DFT results

Formula & Case & Method & Remark & Result \\
\hline
elementary step C2H6* → C2H5* + H* on the Si-terminated (011) surface of IrSi (axes b < a < c) & - & rev-vdW-DF2 & not checked against measurements & ΔEr (each adsorbed species calculated separately) -0.45 eV \\
monoclinic (P21/c) ZrO2 with Gd on 6.25% of the cation sites, Ce on 3.12% of the cation sites and compensating vacancies on 1.56% of the O sites & stress-free, one quasi-random Zr29Gd2CeO63 cell & r2SCAN+rVV10 & not checked against measurements & B_VRH 163 GPa; VRH shear modulus 87 GPa \\
4H-SiC(0001) with bilayer steps and an adsorbed H layer & reaction H(g) + H* → H2(g) (abstraction by a radical) at a surface C atom at a step's edge, A = 2.62 nm² per surface cell & rev-vdW-DF2//r2SCAN+rVV10 & not checked against measurements & reactant adsorption energy (negative if bound) -0.10 eV; net reaction energy including product desorption, from separated reactants to separated products -0.33 eV; reaction energy ΔE, separated reactants → adsorbed products (before desorption) -0.39 eV; E_des (product) 0.06 eV \\
freestanding (100)-oriented rutile SnO2 (P42/mnm) film 6 cation layers thick & 2 adsorbed HCl per face in a 2×1 cell (30 Å²) & r2SCAN+rVV10 & not checked against measurements & mean nearest-neighbor cation–anion distance in cation layer 1 from the surface (two-face average) 2.127 Å; mean nearest-neighbor cation–anion distance in cation layer 2 from the surface (two-face average) 2.063 Å; mean nearest-neighbor cation–anion distance in cation layer 3 from the surface (two-face average) 2.062 Å \\
hydroxylated wurtzite ZnO(0001), with 5.6 bridging OH per nm² & etch step *Zn + *OH + HF(g) → *Zn-F + H2O(g) (HF turning OH into H2O), 1.08 nm² cell & rev-vdW-DF2//r2SCAN+rVV10 & not checked against measurements; the polar slab has an unscreened field; the product is barely a minimum & reaction energy before product desorption, relative to the separated reactants -1.10 eV; reaction energy of the product desorption step 0.73 eV \\
amorphous InGaZnO_x (In/Ga/Zn molar ratio 1/3/6) & O atom (bonded to 2 Ga and 2 Zn at 1.85 to 2.16 Å), sample 4, generated by quenching, no defect introduced & LAK on r2SCAN geometries & such values missed their lab check; a learned potential made the glass; the sign means little, as η is near 1 & nuclear quadrupole coupling constant C_Q of ¹⁷O -3.37 MHz \\
bare, unpassivated amorphous InGaZnO4 & C atom (bonded to 3 H and N; one of 6 alike) of intact adsorbed HfCp(NMe2)3, adsorbed at an areal density of 0.86/nm² & r2SCAN ΔSCF on r2SCAN+rVV10 geometries & its lab check passed, but had no case like this; one small patch, and a learned potential made the glass & C 1s binding energy (referenced to the vacuum level of the adsorbate-free surface, calibrated to one measured line) 291.02 eV \\
SiO2 (amorphous, 4.1 surface OH per nm²) & C atom (in a molecule with no bond to the surface; bonded to 3 H and Hf) of intact adsorbed Hf(MeCp)2Me(OMe), adsorbed at an areal density of 0.69/nm² & r2SCAN+rVV10 & one small patch, and a learned potential made the glass; the surface is metastable, as it has a lower form & shortest C–H bond length 1.09 Å; distance from C to its farthest bonded H neighbor 1.10 Å; interatomic distance between bonded C and Hf atoms 2.24 Å; height along the surface normal, measured from the adsorbate-free slab's topmost heavy atom 3.1 Å \\
neutral Si atom interacting with a neutral Rh atom in vacuum & head-on impact, CM-frame energies, lowest electronic state obtained & scalar-relativistic LDA & not checked against measurements & distance of closest approach at 1000 eV 0.527 Å; distance of closest approach at 3000 eV 0.3574 Å \\
gaseous Sr(dmamp)2 & dmamp: 1-dimethylamino-2-methyl-2-propoxo & PBE0-D3(BJ) & - & Sr-O bond distance, center to ligand 2.246 Å; Sr-N bond distance, center to ligand 2.674 Å; q_IAO of the central Sr 1.84 e; Bader charge of the central Sr atom 1.61 e \\
isolated slab with 6 metal-atom layers built from bulk ferroelectric Pca21 ZrO2 in the (010) orientation & c as the polar axis, lateral cell dimensions optimized, areas of the unrelaxed slab, no adsorbates & r2SCAN+rVV10 & not checked against measurements & ECoN in cation layer 1 from the surface (mean of both sides) 5.4; ECoN in cation layer 2 from the surface (mean of both sides) 6.8; ECoN in cation layer 3 from the surface (mean of both sides) 6.8 \\
bare Mo(110) surface & reaction MoCl5 → MoCl5* (between the inhibitors) at a full inhibitor layer of butanethiol (bound by BuSH → C4H9S* + ½ H2; 5.9 per nm²), less one molecule per cell,, supercell area 1.54 nm², p_gas = 10 Pa & transition-state theory on optB88-vdW//r2SCAN+rVV10 & not checked against measurements; from a constrained structure, not a true saddle; the adsorbed precursor is ionized, so this holds only at about one per cell; the inhibitors move aside, over an unknown barrier; the top may be a constrained point on the way into the layer; with estimated vibrations & log10(r_net / s⁻¹) per site at 250 °C, competing reactions neglected 4.1; log10(r_net / s⁻¹) per site at 400 °C, competing reactions neglected 4.1; log10(r_net / s⁻¹) per site at 550 °C, competing reactions neglected 4.0 \\